{"formula": "hydroxylated wurtzite ZnO(0001), with 5.6 bridging OH per nm²", "case": "F atom (in C2F3O2; bonded to C; one of 3 alike) of the adsorbed product of the step OH* + CF3COOH → O2CCF3* + H2O, coverage 0.92 per nm²", "xc": "r2SCAN ΔSCF on r2SCAN+rVV10 geometries", "remark": "not checked against measurements; the slab has an unscreened polarization field; the product may have lower forms", "core-level F 1s binding-energy shift (relative to F bonded to C in gaseous CF3COOH) [eV]": -2.53, "initial-state part of the F 1s shift (relative to F bonded to C in gaseous CF3COOH) [eV]": -1.49, "final-state (screening) part of the F 1s shift (relative to F bonded to C in gaseous CF3COOH) [eV]": -1.04}
{"formula": "gallium zinc oxide (amorphous, 2 Ga per 1 Zn)", "case": "Ga atom (bonded to 4 O; 3.34 Å from the defect) at an O vacancy (charge 0; the missing O was bonded to 2 Ga and 1 Zn; nearest metals Ga at 1.5 Å, Ga at 1.7 Å, Zn at 2.2 Å, Ga at 3.2 Å and Ga at 3.3 Å)", "xc": "LAK on r2SCAN geometries", "remark": "such values missed their lab check; a learned potential made the glass", "quadrupole coupling C_Q of ⁷¹Ga [MHz]": -12.8}
{"formula": "TaSi2 film grown by thermal ALD from sequential TaCl5 and Si2H6 exposures, in that order, on Si-terminated TaSi2(10-12)", "case": "doses: 10 Pa for 2 s then 100 Pa for 10 s, with 5 s purges", "xc": "a mean-field microkinetic model on r2SCAN+rVV10//rev-vdW-DF2 (worse than guessing on published processes)", "remark": "this model missed its lab check; some by-products' volatility is assumed; saturation is unsure, as dense layers rebuild the surface; no growth of TaSi2; that may be false, as this functional puts deposition too far uphill", "net Si growth per cycle (400 °C) [atoms/nm²]": 0.17, "net Ta growth per cycle (400 °C) [atoms/nm²]": 0.087}
{"formula": "a-SiO2 with a surface OH coverage of 4.1 per nm²", "case": "reaction MoOF4 → MoOF3* + F* at a full inhibitor layer of bis(dimethylamino)dimethylsilane (bound by SiMe2(NMe2)2 + H* → SiC4H12N* + C2H7N; 2.1 per nm²), less one molecule per cell,, cell footprint 1.45 nm², gas pressure set to 10 Pa", "xc": "transition-state theory on optB88-vdW//r2SCAN+rVV10", "remark": "not checked against measurements; one patch of a glass that a learned potential made; the product can fall back, so it assumes a further step that takes 1 s; the reference layer relaxed to a lower form; the slab has a lower form; with estimated vibrations", "log10 of the net rate per site in s⁻¹, ignoring competing reactions (250 °C)": -9.6, "log10 of the net rate per site in s⁻¹, ignoring competing reactions (400 °C)": -7.7, "log10 of the net rate per site in s⁻¹, ignoring competing reactions (550 °C)": -8.2}
{"formula": "SiC", "sg": "F-43m", "case": "O on C's site at the Si core of the 30° Shockley partial, Burgers vector 1/6⟨112⟩, line along ⟨110⟩, glide plane (111), core structure: glide set, with its core atoms paired along the line, one defect per 12.3 Å of line", "xc": "r2SCAN", "distance from O to its nearest atom (in the bulk, charge +2) [Å]": 2, "Löwdin charge of O (in the bulk, charge +2) [e]": -0.68}
{"formula": "elemental ruthenium", "sg": "P6_3/mmc, No. 194", "case": "gallium on a ruthenium site at an I1-type (0001) stacking fault", "xc": "r2SCAN", "Bader charge of Ga (on the site nearest the fault plane) [e]": 0.41, "distance from Ga to its nearest atom (on the site nearest the fault plane) [Å]": 2.685, "Bader charge of Ga (far from the fault) [e]": 0.44, "distance from Ga to its nearest atom (far from the fault) [Å]": 2.662, "relaxation volume (far from the fault) [Å³]": 0.9}
{"formula": "2H-aluminium nitride", "case": "Si_Al–V_Al complex, charge -1, C1 symmetry, local vibrational mode: the only one, mainly a stretch of N-Si", "xc": "r2SCAN", "share of the mode's kinetic energy (on an N 1.68 Å from the defect's Si)": 0.68, "share of the mode's kinetic energy (on the defect's Si)": 0.22, "angle of the motion from the c axis (for the defect's Si) [degrees]": 68}
{"formula": "TiCl4/Ge(111):H, with each top-layer Ge bonded to a single H", "case": "coverage 0.80 × 10¹⁴ cm⁻², molecular state", "xc": "HSE06-D3//r2SCAN+rVV10", "remark": "not checked against measurements; the gap nearly closes, so it's sensitive to the cell and method", "adsorption energy (negative if bound) [eV]": -0.51}